Computed values

tantalum trisulfide in C2/m (T = 300 K) was studied in r2SCAN+rVV10, where its median group velocity of heat-carrying phonons along the direction of lowest thermal conductivity equals 1.3 km/s and its median relaxation time of heat-carrying phonons along the lowest-κ direction equals 72 ps.

Within r2SCAN + spin-orbit coupling, n-type conduction in P4RuSi4 in P1 is found to have a S (300 K, doping 1e+18 cm⁻³) of -488 μV K⁻¹, a S (300 K, doping 1e+19 cm⁻³) of -295 μV K⁻¹, a S (300 K, doping 1e+20 cm⁻³) of -134 μV K⁻¹ and a S (300 K, doping 1e+21 cm⁻³) of -57 μV K⁻¹.

Within r2SCAN, Ga2O4Pb in Ama2 is found to have a maximum TSM electromechanical coupling k² of 5.3 %, a largest effective e31 of a substrate-clamped film of 0.56 C m⁻² and a maximum piezoelectric energy-harvesting figure of merit (FOM) of 2.9 GPa.

Within r2SCAN, the Cd 3d XPS peak of CdLiNa6 in C2/m (reference: cadmium, in space group 194) is found to have a binding energy EB (EF = 0) of 404.72 eV, a core-level shift of -0.48 eV, an initial-state contribution to the core-level shift of -0.40 eV and a screening correction to the initial-state core-level shift of -0.09 eV.

Within r2SCAN + spin-orbit coupling, holes in the valence band of AsInSe3 in Cmc2_1 (remark: The undoped crystal's own electrons and holes change the coefficient by 10 μV/K or more up to 10¹⁸ per cm³ at 900 K, and the second set's often at heavier doping and lower temperature too. Those values hang on the gap, and on giving electrons and holes the same relaxation time. r2SCAN usually makes a gap too narrow. HSE06 gives these bands a gap of 1.12 eV) is found to have a S (900 K, doping 1e+18 cm⁻³) of 403 μV K⁻¹, a S (900 K, doping 1e+19 cm⁻³) of 508 μV K⁻¹, a S (900 K, doping 1e+20 cm⁻³) of 317 μV K⁻¹ and a S (900 K, doping 1e+21 cm⁻³) of 133 μV K⁻¹.

FeO24P6Ti4 in P-1 was studied in r2SCAN+U (remark: without LO-TO splitting), where its maximum zone-center phonon frequency (no LO-TO splitting) equals 1264 cm⁻¹.

Ba2Se4V in P2_1/m (T = 300 K) was studied in r2SCAN+rVV10, where its phonon thermal conductivity in the a direction inside one 100 nm grain equals 0.75 W/m·K, its lattice thermal conductivity along the b axis within a single 100 nm grain equals 0.95 W/m·K and its lattice thermal conductivity along the c axis within a single 100 nm grain equals 0.89 W/m·K.

Within r2SCAN+rVV10 and r2SCAN, InSe3Si in P-31m is found to have a mean longitudinal optical phonon energy of 23 meV.

Within r2SCAN, Ba2CuPt in R3m is found to have a temperature coefficient of resistivity at 300 K of 0.34 % per K, a ρ(77 K) of 7.7 μΩ-cm, a 8 nm wire resistivity at 300 K along the best of three axes of 51 μΩ-cm, a current-weighted carrier mean free path ℓ (300 K) of 6.3 nm, a τ_Drude (300 K) of 13 fs and a carrier thermal conductivity at 300 K according to the Wiedemann–Franz law of 21 W/m·K.

Ag2La2O2SeTe in P4mm (T = 300 K) was studied in r2SCAN, where its median mean free path of heat-carrying phonons equals 3.1 nm, its median speed of heat-carrying phonons equals 2.1 km/s and its median relaxation time τ of the heat carriers equals 1.2 ps.

BiFe2InO6 in R3 was studied in r2SCAN+U, where its specific isochoric heat capacity cv at T = 298 K equals 0.380 kJ/(kg K).

AsKSn in P6_3mc was studied in r2SCAN + spin-orbit coupling (remark: The undoped crystal's own electrons and holes change the coefficient by 10 μV/K or more up to 10¹⁸ per cm³ at 900 K, and the second set's often at heavier doping and lower temperature too. Those values hang on the gap, and on giving electrons and holes the same relaxation time. r2SCAN usually makes a gap too narrow. HSE06 gives these bands a gap of 0.87 eV), where its σaa/τ at zero doping and T = 600 K equals 0.0035 ×10¹⁸ per Ω m s, its σaa/τ at zero doping and T = 900 K equals 0.070 ×10¹⁸ per Ω m s, its σcc/τ at zero doping and T = 600 K equals 0.0043 ×10¹⁸ per Ω m s and its σcc/τ at zero doping and T = 900 K equals 0.090 ×10¹⁸ per Ω m s.

Within r2SCAN and r2SCAN+rVV10, ZrSn2F8 in C2/m is found to have a static dielectric constant of 14.0.

MoO11P3Si in R-3c was studied in r2SCAN+U, where its Mo RMS displacement per axis at 298 K equals 0.070 Å, its Si RMS displacement per axis at 298 K equals 0.076 Å, its P RMS displacement per axis at 298 K equals 0.077 Å and its O RMS displacement per axis at 298 K equals 0.103 Å.

Within r2SCAN, zircon-type lutetium phosphate is found to have a mean onsite force constant of the lutetium atoms of 259 N/m, a mean onsite force constant of the phosphorus atoms of 1016 N/m and a mean onsite force constant of the oxygen atoms of 349 N/m.

Within r2SCAN, the S 2p XPS peak of Be2S3Zn in Fdd2 (reference: 2H-TaS2, in space group 194) is found to have a binding energy EB (E_VBM = 0) of 160.97 eV, a core-level shift of 0.16 eV, an initial-state contribution to the core-level shift of -0.89 eV and a screening correction to the initial-state core-level shift of 1.05 eV.